First-principles data

When an O atom (bonded to 1 In and 3 Zn at 1.97 to 2.16 Å) (the lower in coupling of 2 such) in a-InZnO (In:Zn = 1:3) (defect-free, quenched sample 3) is calculated with HSE06 on r²SCAN geometries (remark: such values missed their lab check; a learned potential made the glass), the ¹⁷O QCC (C_Q) is -2.53 MHz.

When SiH3Cl on clean Mo(110) (coverage 0.89 per nm², intact) is calculated with rev-vdW-DF2 (remark: at best metastable, as a reacted form is lower in r2SCAN+rVV10), the minimum Si-Mo distance between adsorbate Si and surface Mo is 2.50 Å.

When orthorhombic HfAs2 in Pnma (r2SCAN structure, axes b < a < c) is calculated with HSE06, the ballistic conductance per unit area across the (001) plane is 0.0465 ×10¹⁵ S/m², the ballistic conductance per unit area across the (100) plane is 0.0803 ×10¹⁵ S/m², the ballistic conductance per unit area across the (010) plane is 0.0628 ×10¹⁵ S/m², the ballistic conductance per unit area across the (110) plane is 0.0681 ×10¹⁵ S/m², the ballistic conductance per unit area across the (101) plane is 0.0708 ×10¹⁵ S/m² and the ballistic conductance per unit area across the (011) plane is 0.0616 ×10¹⁵ S/m².

We ran HSE06 on the Zn_Si-Cu_i associate in Si (charge 0, spin 1/2, about Cs symmetry, nucleus: Si with 3 Si at 2.34 to 2.36 Å, 1 Zn at 2.42 Å and 1 Cu at 2.64 Å, 3.93 Å from the atom with the most spin) and found that its atomic spin population (Voronoi partitioning) is 0.003 electrons, its net s-electron spin within the atom's projector augmented-wave sphere is -0.001 electrons and its integrated d spin density inside the atomic PAW sphere is 0.001 electrons.

When H-atom loss on electron ionization of gaseous GeH2I (products: GeHI⁺ + H + 2 e⁻) is calculated with ωB97M-V//ωB97X-D3(BJ) (remark: not checked against measurements), the thermochemical threshold at 0 K is 10.83 eV.

We ran r²SCAN ΔSCF on an O atom (neighbours Zn at 1.83 Å (which has 3 O), Zn at 1.92 Å (4 O), In at 2.10 Å (4 O); 3.96 Å from the defect) at an O vacancy holding one H (charge -1; as H on metal; the missing O was bonded to 3 In and 1 Zn; nearest metals Zn at 1.9 Å, In at 2.2 Å, In at 2.6 Å, In at 3.1 Å and Zn at 3.7 Å) in amorphous phase of In-Ga-Zn-O with 1:1:2 cation stoichiometry (remark: not checked against measurements; a learned potential made the glass; metals trap two of the electrons, and in HSE06 such forms are almost never as stable as charge +1; includes a lasting rearrangement of the glass; without the cell's charged background, about 0.2 eV higher per unit of positive charge) and found that its O 1s BE shift vs. mean O BE of the defect-free film is -0.98 eV.

When an In atom (bonded to 5 O at 2.15 to 2.30 Å) in a-InGaO (In:Ga = 3:1) (defect-free, quenched sample 3) is calculated with r2SCAN (remark: such values missed their lab check, which had only other elements; a learned potential made the glass), the ¹¹⁵In quadrupole coupling C_Q (eQV_zz/h) is 245 MHz and the quadrupolar asymmetry parameter ηQ is 0.62.

We ran rev-vdW-DF2 on AlH(Me-amd) adsorbed on Ir(111) (Me-amd: N,N'-dimethylacetamidinate) (remark: a bond is so stretched that an adsorbate may be little more than its pieces) and found that its nearest surface Ir distance from adsorbate Al is 2.50 Å, its nearest surface Ir distance from adsorbate H is 1.63 Å, its Al-N bond length of the adsorbed species is 1.92 Å, its max. C-N bond length (adsorbate) is 1.45 Å, its Al-C bond length of the adsorbed species is 2.34 Å and its intra-adsorbate C–C bond length is 1.49 Å.

We ran PBEsol on interstitial F in Mo3Si in Pm-3n (remark: not checked against measurements) and found that its formation energy relative to the most stable F site in the extreme Mo-rich limit, where a native defect has zero formation energy is 1.55 eV, its formation energy relative to the most stable F site in the extreme Si-rich limit, where a native defect has zero formation energy is 1.65 eV and its E_f − E_f,min for F sites at mid-range chemical potentials is 1.18 eV.

When hcp Ca in P6_3/mmc is calculated with r²SCAN with spin–orbit coupling (remark: not checked against measurements), the AFS (sum of spin-up and spin-down) is 18.6 Å⁻², the ⟨vF⟩ is 5.13 ×10⁵ m/s and the Fermi-level DOS per atom is 1.20 states/(eV atom).

When a shorted capacitor of polar (Pca21) Hf0.5Zr0.5O2 (001) between W(110) electrodes (10 cation planes thick, ordered alloy, bcc W strained to fit the film, abrupt single-domain model, polarization counted from cubic fluorite) is calculated with r²SCAN+rVV10 (remark: not checked against measurements), the min. principal electrode strain for lattice matching to the film (tensile > 0) is 0.3 % and the upper principal value of the electrode's lattice-mismatch strain when fitted to the film (positive if stretched) is 2.1 %.

When an O atom (bonded to 1 In, 1 Ga and 2 Zn; 2.86 Å from the defect) at an O vacancy (charge 0; the missing O was bonded to 1 In and 2 Ga; nearest metals Ga at 1.9 Å, In at 2.2 Å, Ga at 3.0 Å, In at 3.0 Å and Zn at 3.5 Å) in amorphous InGaZnO4 is calculated with LAK on r²SCAN geometries (remark: such values missed their lab check; a learned potential made the glass; includes a lasting rearrangement of the glass), the ¹⁷O QCC (C_Q) is -3.22 MHz.

We ran r2SCAN on B_i in cubic diamond (C) (in its lowest form at each charge) (remark: a doubtful state) and found that its Ω_rel at q = 0 is 11.7 Å³, its lowest (most negative or least positive) strain derivative of the formation energy among defect orientations, (001) biaxial tension, q = 0 is -710 meV/%, its biaxial strain coefficient of the defect formation energy ((001) plane, tensile positive), highest value over all orientations, charge state 0 is -338 meV/%, its strain sensitivity of the defect formation energy under [110] uniaxial tensile stress, signed minimum over orientations (q = 0) is -490 meV/% and its strain derivative of the defect formation energy for uniaxial stress along [110] (tensile strain positive), charge state 0, maximum over defect orientations is -147 meV/%.

We ran harmonic transition-state theory on RPBE//rev-vdW-DF2 on the reaction AlH3Br* + TiBr3* → TiHBr3* + AlH2Br* on Al-terminated Al3Ti(110) (remark: the program warned about an electronic state; no saddle was found on the path) and found that its log10 of the forward rate coefficient in s⁻¹ per surface site at 200 °C, for unit coverages of the reactants is 10.0, its log10 of the forward rate coefficient in s⁻¹ per surface site at 300 °C, for unit coverages of the reactants is 10.6 and its log10 of the forward rate coefficient in s⁻¹ per surface site at 400 °C, for unit coverages of the reactants is 11.0.

When the (111) intrinsic stacking fault in cubic InSb in F-43m (repeated every 53 Å) is calculated with TASK on r²SCAN geometries (remark: not checked against measurements; a shift away from the gap comes only from the repetition), the computed bandgap narrowing is 0.000 eV, the valence band edge shift with respect to the perfect crystal is 0.009 eV and the conduction band minimum relative to that of the pristine bulk is 0.009 eV.

When cubic Al2Pt in Fm-3m (fluorite-type structure, in tension along [110], other stresses relaxed) is calculated with r2SCAN (remark: this method missed its lab check; in r2SCAN an instability sets in before the peak; the crystal gives way abruptly), the ideal tensile strength (ITS, first local maximum in true stress) is 25.3 GPa.